{"compound": "cubic TaPtAl", "space_group": "F-43m", "system": "neutral point defect V_Al, relative to the pure elements, supercell of 24 atoms", "method": "HSE06", "remark": "doubtful: it includes the strain energy of another functional's geometry", "defect formation energy [eV]": 4.9}
{"compound": "Y4SnPTe2", "space_group": "P2/m", "system": "neutral Y-on-Sn antisite, 32-atom cell, from the pure elements", "method": "HSE06", "remark": "doubtful: it includes the strain energy of another functional's geometry", "defect formation energy [eV]": 4.7}
{"compound": "monoclinic YCrO4F", "space_group": "C2/m", "system": "neutral point defect V_Cr, relative to the pure elements, supercell of 28 atoms", "method": "LDA", "remark": "doubtful: it includes the strain energy of another functional's geometry", "defect formation energy [eV]": 10.2}
{"compound": "trigonal Ti5Cu3Al2", "space_group": "P3m1", "system": "neutral point defect Al_Cu (site 3 of 3), relative to the pure elements, supercell of 40 atoms", "method": "PBEsol", "defect formation energy [eV]": -0.2}
{"compound": "Cu4Zn8Sn", "space_group": "C2/m", "system": "neutral Zn vacancy (14-fold site), 26-atom cell, from the pure elements", "method": "r2SCAN", "defect formation energy [eV]": 0.4}
{"compound": "monoclinic CdZn3S3Se", "space_group": "Cm", "system": "neutral point defect O_i, relative to the pure elements, supercell of 32 atoms", "method": "LDA", "remark": "doubtful: it includes the strain energy of another functional's geometry", "defect formation energy [eV]": -0.5}
{"compound": "Ag2CuSnSe4", "space_group": "I-42m", "system": "neutral Se-on-Sn antisite, 32-atom cell, from the pure elements", "method": "PBEsol", "defect formation energy [eV]": 2.0}
{"compound": "hexagonal LaAgCuZn3", "space_group": "P-6m2", "system": "neutral point defect He_i, relative to the pure elements, supercell of 36 atoms", "method": "r2SCAN+SOC", "remark": "doubtful: it includes the strain energy of another functional's geometry", "defect formation energy [eV]": 1.2}
{"compound": "Be2SeTe", "space_group": "P-4m2", "system": "neutral Se vacancy, 32-atom cell, from the pure elements", "method": "HSE06", "remark": "doubtful: it includes the strain energy of another functional's geometry", "defect formation energy [eV]": 5.4}
{"compound": "Pd2AuSnSb", "space_group": "P3m1", "system": "neutral Sb vacancy, 30-atom cell, from the pure elements", "method": "r2SCAN", "defect formation energy [eV]": 1.1}
{"compound": "monoclinic HfRh6Al5", "space_group": "C2/m", "system": "neutral point defect V_Al (site 2 of 3), relative to the pure elements, supercell of 36 atoms", "method": "r2SCAN", "defect formation energy [eV]": 2.3}
{"compound": "tetragonal Ca3YPt4", "space_group": "I4/mmm", "system": "neutral point defect V_Pt, relative to the pure elements, supercell of 32 atoms", "method": "r2SCAN", "defect formation energy [eV]": 1.6}
{"compound": "trigonal Hf6BGe2", "space_group": "P31m", "system": "neutral point defect V_Hf (14-fold site), relative to the pure elements, supercell of 27 atoms", "method": "HSE06", "remark": "doubtful: it includes the strain energy of another functional's geometry", "defect formation energy [eV]": 4.2}
{"compound": "tetragonal Y5SnTe4", "space_group": "I4/m", "system": "neutral point defect Sn_i, relative to the pure elements, supercell of 30 atoms", "method": "PET-OMAD-S (machine-learned potential)", "defect formation energy [eV]": 3.8}
{"compound": "monoclinic Ga5BAs6", "space_group": "Cm", "system": "neutral point defect Li_i, relative to the pure elements, supercell of 72 atoms", "method": "PET-OMAD-S (machine-learned potential)", "defect formation energy [eV]": -0.4}
{"compound": "monoclinic Sn3Ge5Se5Te3", "space_group": "Cm", "system": "neutral point defect V_Se (site 1 of 4), relative to the pure elements, supercell of 32 atoms", "method": "PET-OMAD-S (machine-learned potential)", "remark": "doubtful: it includes the strain energy of another functional's geometry", "defect formation energy [eV]": 2.0}
{"compound": "In5As2Sb3", "space_group": "C2/m", "system": "neutral Sb vacancy (site 1 of 2), 30-atom cell, from the pure elements", "method": "r2SCAN", "defect formation energy [eV]": 0.2}
{"compound": "monoclinic Mg3ScZr2", "space_group": "C2/m", "system": "neutral point defect V_Mg (next to 6 Mg, 4 Sc and 2 Zr), relative to the pure elements, supercell of 36 atoms", "method": "r2SCAN+D3(BJ)", "defect formation energy [eV]": 1.9}
{"compound": "hexagonal YPt2Ni3", "space_group": "P6/mmm", "system": "neutral point defect Y_Pt, relative to the pure elements, supercell of 36 atoms", "method": "r2SCAN", "remark": "doubtful", "defect formation energy [eV]": 1.0}
{"compound": "rhombohedral LiAlPb2O6", "space_group": "R3", "system": "neutral point defect V_Pb (site 1 of 2), relative to the pure elements, supercell of 40 atoms", "method": "HSE06", "remark": "doubtful: it includes the strain energy of another functional's geometry", "defect formation energy [eV]": 8.7}
{"compound": "rhombohedral Hf2TaAlC3", "space_group": "R3m", "system": "neutral point defect V_Al, relative to the pure elements, supercell of 28 atoms", "method": "HSE06", "remark": "doubtful: it includes the strain energy of another functional's geometry", "defect formation energy [eV]": 4.4}
{"compound": "rhombohedral ordered CdS0.5Te0.5", "space_group": "R3m", "system": "neutral point defect Cd_Te (site 2 of 4), relative to the pure elements, supercell of 48 atoms", "method": "HSE06", "remark": "doubtful: it includes the strain energy of another functional's geometry", "defect formation energy [eV]": 3.5}
{"compound": "ZrNbGa", "space_group": "P4/nmm", "system": "neutral Nb vacancy, 24-atom cell, from the pure elements", "method": "r2SCAN+D3(BJ)-ATM+SOC", "defect formation energy [eV]": 2.6}
{"compound": "rhombohedral Li2PbGeCl6", "space_group": "R3", "system": "neutral point defect Ge_Li (site 2 of 2), relative to the pure elements, supercell of 40 atoms", "method": "BEEF-vdW", "remark": "doubtful: it includes the strain energy of another functional's geometry", "defect formation energy [eV]": 4.7}
{"compound": "orthorhombic ordered GaSe0.75S0.25", "space_group": "Pmn21", "system": "neutral point defect H_i, relative to the pure elements, supercell of 32 atoms", "method": "rVV10", "defect formation energy [eV]": 1.3}
{"compound": "TaTi5O12", "space_group": "C2/m", "system": "neutral Ti vacancy (site 1 of 3), 36-atom cell, from the pure elements", "method": "HSE06", "remark": "doubtful: it includes the strain energy of another functional's geometry", "defect formation energy [eV]": 11.0}
{"compound": "monoclinic Au5Sn2Sb2", "space_group": "C2/m", "system": "neutral point defect V_Sn, relative to the pure elements, supercell of 27 atoms", "method": "HSE06", "remark": "doubtful: it includes the strain energy of another functional's geometry", "defect formation energy [eV]": 0.7}
{"compound": "monoclinic Y4SbAsSe2", "space_group": "P2/m", "system": "neutral point defect As_Se (site 1 of 2), relative to the pure elements, supercell of 32 atoms", "method": "PET-MAD-S 1.6 (machine-learned potential)", "defect formation energy [eV]": 0.5}
{"compound": "CaPt7Bi2P2", "space_group": "I4/mmm", "system": "neutral P vacancy, 24-atom cell, from the pure elements", "method": "PBEsol", "defect formation energy [eV]": 3.4}
{"compound": "monoclinic Fe3Co2Pt3Ni4", "space_group": "Pm", "system": "neutral point defect V_Co (next to 4 Fe, 2 Ni and 6 Pt), relative to the pure elements, supercell of 24 atoms", "method": "MACE-MPA-0 (machine-learned potential)", "defect formation energy [eV]": 1.2}
{"compound": "monoclinic Ga7P2As2Sb3", "space_group": "Cm", "system": "neutral point defect V_Ga (site 6 of 7), relative to the pure elements, supercell of 42 atoms", "method": "MACE-MPA-0 (machine-learned potential)", "defect formation energy [eV]": 1.3}
{"compound": "tetragonal Rh3Cu", "space_group": "I4/mmm", "system": "neutral point defect Cu_Rh (site 1 of 2), supercell of 32 atoms, under copper-rich conditions", "method": "PBEsol", "defect formation energy [eV]": 0.6}